Simulation summary

| formula | space group | functional | result |
|---|---|---|---|
| C₁₀H₁₇Cl₃CuN₄O | P1̄ | r²SCAN+rVV10 | dNN(H–Cl) 2.10 Å; dNN(Cu–Cl) 2.27 Å |
| PdSrSb | P6₃/mmc | r²SCAN+rVV10 | dNN(Pd–Sb) 2.61 Å; dNN(Sr–Pd) 3.47 Å |
| Au₂PdSr₂ | C2/m | r²SCAN | dNN(Pd–Au) 2.69 Å; dNN(Sr–Pd) 3.17 Å |
| CuLaBaTeSeS | Pnma | r²SCAN+rVV10 | dNN(Cu–S) 2.44 Å; dNN(Cu–Se) 2.49 Å; dNN(Cu–Te) 2.59 Å; dNN(La–Se) 3.01 Å; dNN(Ba–S) 3.24 Å |
| Ba3Sn2VO9 | C2/m | r²SCAN+U | dNN(V–O) 1.89 Å; dNN(Sn–O) 2.04 Å; dNN(Ba–O) 2.83 Å |
| Pu₃BiK₄O₁₂ | I4/mmm | r²SCAN | dNN(Pu–O) 1.98 Å; dNN(Bi–O) 2.28 Å; dNN(K–O) 3.04 Å |
| C12H12O3 | P-1 | r²SCAN+rVV10 | dNN(H–O) 0.98 Å; dNN(C–H) 1.08 Å; dNN(C–O) 1.23 Å; minimum C–C interatomic distance 1.35 Å |
| Hf₂GeAs | P4/mmm | r²SCAN | dNN(Hf–As) 2.70 Å; dNN(Hf–Ge) 2.70 Å |
| Ba3AlS4Br | Pnma | r²SCAN+rVV10 | dNN(Al–S) 2.21 Å; dNN(Ba–S) 3.03 Å; dNN(Ba–Br) 3.27 Å |
| K3Na3N2O8 | Pbcn | r²SCAN | dNN(N–O) 1.38 Å; dNN(Na–O) 2.30 Å; dNN(K–O) 2.59 Å |
| TaSrTeO₆ | P3̄1c | r²SCAN | dNN(Ta–O) 2.00 Å; dNN(Te–O) 2.03 Å; dNN(Sr–O) 2.58 Å |
| CuAu-ordered GaSb₀.₅As₀.₅ | - | r²SCAN+rVV10 | dNN(Ga–As) 2.49 Å; dNN(Ga–Sb) 2.61 Å |